DFT results

[r2SCAN+rVV10] Tl2NbOCl5 (I4mm): calculated direct band gap with SOC = 2.24 eV
[DFT (r2SCAN)] Pb3(B3O7)(NO3) (Pnma): calculated direct band gap with SOC = 3.40 eV
[r2SCAN+rVV10] HgInSeI (P3m1): calculated direct band gap with SOC = 0.86 eV
[DFT (r2SCAN)] CaAl2TeO6 (C2/c): calculated direct band gap with SOC = 3.63 eV
[DFT (r2SCAN)] RbSr2IO6 (P21/c): calculated direct band gap with SOC = 3.54 eV
[r2SCAN+rVV10] C12H24AgI3S6 (C2/m): calculated direct band gap with SOC = 1.22 eV
[DFT (r2SCAN)] RbIO2F2 (Pca21): calculated direct band gap with SOC = 4.55 eV
[DFT (r2SCAN)] Cu3TeS3Br (R3m): calculated direct band gap with SOC = 0.92 eV
[r2SCAN+rVV10] Hg3Br5F (P-1): calculated direct band gap with SOC = 2.16 eV
[DFT (r2SCAN)] K2Po(OH)6 (R-3): calculated direct band gap with SOC = 2.99 eV
[r2SCAN+rVV10] Ag2HgGeSe2S2 (Fmm2): calculated direct band gap with SOC = 0.19 eV
[DFT (r2SCAN)] AgPbScF6 (P-31c): calculated direct band gap with SOC = 3.45 eV
[r2SCAN+rVV10] Rb2HfCl4F2 (C2/m): calculated direct band gap with SOC = 4.75 eV
[DFT (r2SCAN)] K2Hf2O5 (Pnna): calculated direct band gap with SOC = 5.02 eV
[r2SCAN+rVV10] C20H22F4I2N4O2 (P-1): calculated direct band gap with SOC = 3.14 eV
[r2SCAN+rVV10] ordered RbNa0.5Li0.5Te (Ibam): calculated direct band gap with SOC = 2.49 eV
[r2SCAN+rVV10] C6H6N4O3Pb (P-1): calculated direct band gap with SOC = 2.79 eV
[r2SCAN+rVV10] K3SbSe3 (P213): calculated direct band gap with SOC = 2.53 eV
[r2SCAN+rVV10] BaBiAlSe4 (P21/m): calculated direct band gap with SOC = 1.43 eV
[DFT (r2SCAN)] LaNbRh2Bi2 (Pmn21): calculated direct band gap with SOC = 0.77 eV
[DFT (r2SCAN)] BaWN3 (P1): calculated direct band gap with SOC = 1.78 eV
[DFT (r2SCAN)] CdAu2F8 (P4/mcc): calculated direct band gap with SOC = 2.25 eV
[r2SCAN+rVV10] Tl3Pb2PaS6 (C2/m): calculated direct band gap with SOC = 1.76 eV
[r2SCAN+rVV10] ZnInAsTe (R3m): calculated direct band gap with SOC = 0.47 eV